Simulation summary

Task: estimate the transition-state theory on optB88-vdW//r2SCAN+rVV10 result for the reaction O-H* + Ru(tmm)(CO)3 → O-Ru(CO)3(tmm·H)* (Ru(tmm)(CO)3 = tricarbonyl(trimethylenemethane)ruthenium) at a full inhibitor layer of (tert-butyl)(dimethylamino)dimethylsilane (bound by SiMe2(tBu)(NMe2) + H* → SiC6H15* + C2H7N; 0.7 per nm²) on methylated amorphous SiO2 (a model of SiOCH), with 2.8 Si-CH3 and 1.4 OH per nm² (1.45 nm² cell, gas at 10 Pa) (remark: not checked against measurements; one patch of a glass that a learned potential made; the product can fall back, so it assumes a further step that takes 1 s; the slab may have a lower form; with estimated vibrations).
Answer: log10 of the net turnover frequency in s⁻¹ at 150 °C, neglecting competing reactions -15.7, log10 of the net turnover frequency in s⁻¹ at 250 °C, neglecting competing reactions -15.4 and log10 of the net turnover frequency in s⁻¹ at 350 °C, neglecting competing reactions -15.1

Q: What does transition-state theory on rev-vdW-DF2//r2SCAN+rVV10 give for tris(acetylacetonato)rhodium adsorbed on a full inhibitor layer of aniline (bound by aniline → C6H6N* + ½ H2; 1.9 per nm²), less one molecule per cell, on clean Ru(0001) surface (1.57 nm² cell) (remark: not checked against measurements; with estimated vibrations)?
A: The Arrhenius parameter E_a of molecular desorption at 250 °C is 1.45 eV, the log10 k_des (k_des in s⁻¹) for desorption of the intact molecule at 150 °C is 5.4, the log10 k_des (k_des in s⁻¹) for desorption of the intact molecule at 250 °C is 8.8 and the log10 k_des (k_des in s⁻¹) for desorption of the intact molecule at 350 °C is 11.0.

Task: estimate the RPBE//r2SCAN+rVV10 result for the reaction C2H5S2* → C2H4S + SH* at a full inhibitor layer of 1,2-ethanedithiol (bound by ethanedithiol → C2H5S2* + ½ H2; 6.1 per nm²) on clean Cu(111) surface (1.48 nm² cell) (remark: r2SCAN+rVV10 missed its lab check on layers' densities and losses).
Answer: reaction energy with products adsorbed 0.95 eV, ΔE_rxn to the separated products 0.23 eV and product desorption energy -0.72 eV

Task: estimate the optB88-vdW//r2SCAN+rVV10 result for TaCl5 adsorbed on a full inhibitor layer of butanethiol (bound by BuSH → C4H9S* + ½ H2; 6.1 per nm²), less one molecule per cell, on clean W(110) surface (1.48 nm² cell) (remark: not checked against measurements; it binds more strongly between the inhibitors; the adsorbed precursor is ionized, so this holds only at about one per cell; the reference layer relaxed to a lower form).
Answer: energy of molecular adsorption, with negative values meaning bound -1.12 eV

Q: What does transition-state theory on r2SCAN+rVV10 give for the reaction RuCpEt(CO)2 → Ru(C5H5)Et(CO)* + CO* (RuCpEt(CO)2 = dicarbonyl(cyclopentadienyl)(ethyl)ruthenium) at a full inhibitor layer of acetic acid (bound by AcOH → C2H3O2* + ½ H2; 5.6 per nm²), less one molecule per cell, on clean TiN(100) (1.78 nm² cell, gas at 10 Pa) (remark: not checked against measurements; with estimated vibrations)?
A: The log10 of the first-order pre-exponential factor for reaction of the adsorbed species in s⁻¹ at 250 °C is 12.0 and the log k (base 10, k in s⁻¹) for the surface reaction from the adsorbed state at 250 °C is -5.4.

Task: estimate the ωB97M-V//r2SCAN+rVV10 result for the reaction O-H* + SiHCl3 → O-SiCl3* + H2 on amorphous Al2O3 film surface with an areal OH density of 7.2/nm² (1.11 nm² cell) (remark: r2SCAN+rVV10 missed its lab check on barriers; a higher saddle may lie on the way; includes a surface proton's move; one patch of a glass that a learned potential made; other bonds change too; the slab has a lower form).
Answer: ΔE‡ (from the adsorbed state) 0.89 eV

Q: What does optB88-vdW//r2SCAN+rVV10 give for the reaction [C6H6N]* + GaMe3 → Me* + [C6H6N]GaMe2 (GaMe3 = trimethylgallium) at a full inhibitor layer of aniline (bound by aniline + OH* → C6H6N* + H2O; 4.2 per nm²), less one molecule per cell, on amorphous HfO2 with 6.7 OH per nm² (1.19 nm² cell) (remark: not checked against measurements; from a constrained structure, not a true saddle; one patch of a glass that a learned potential made; the products lie above the transition state)?
A: The transition-state level, with the zero of energy at the separated reactants is 0.38 eV.

Q: What does optB88-vdW//r2SCAN+rVV10 give for the reaction O-H* + Ru(tmm)(CO)3 → O-Ru(CO)3(tmm·H)* (Ru(tmm)(CO)3 = tricarbonyl(trimethylenemethane)ruthenium) at a full inhibitor layer of butylphosphonic acid (bound by BuPO3H2 → PC4H10O3* + H*; 2.8 per nm²), less one molecule per cell, on model of the native oxide film on cobalt, wurtzite CoO(0001) with bridging OH at a surface density of 5.7 nm⁻² (1.40 nm² cell) (remark: not checked against measurements; the reference layer relaxed to a lower form; this method nearly closes the oxide's gap)?
A: The transition-state level, with the zero of energy at the separated reactants is 0.30 eV, the ΔE‡ (from the adsorbed state) is 1.50 eV, the ΔE_TS, inhibited minus uninhibited surface, each at its best site is 0.13 eV and the reaction energy from the separated reactants to the adsorbed products is -0.80 eV.

Q: What does transition-state theory on optB88-vdW//r2SCAN+rVV10 give for the reaction InCp → C5H4In* + H* (by C-H scission; InCp = (cyclopentadienyl)indium) at a full inhibitor layer of butanethiol (bound by BuSH → C4H9S* + ½ H2; 5.9 per nm²), less one molecule per cell, on clean Mo(110) surface (1.54 nm² cell, gas at 10 Pa) (remark: not checked against measurements; assumes that the H is carried off; from a constrained structure, not a true saddle; the top may be a constrained point on the way into the layer; with estimated vibrations)?
A: The log10 of the net turnover frequency in s⁻¹ at 150 °C, neglecting competing reactions is -4.0, the log10 of the net turnover frequency in s⁻¹ at 250 °C, neglecting competing reactions is -3.3 and the log10 of the net turnover frequency in s⁻¹ at 350 °C, neglecting competing reactions is -2.8.

Q: What does ωB97M-V//r2SCAN+rVV10 give for Si(NCO)4 adsorbed on NH2/NH-terminated amorphous Si3N4 (4.3 NH2/nm², 4.3 NH/nm²) (1.16 nm² cell) (remark: not checked against measurements; one patch of a glass that a learned potential made; the slab has a lower form)?
A: The energy of molecular adsorption, with negative values meaning bound is -1.07 eV.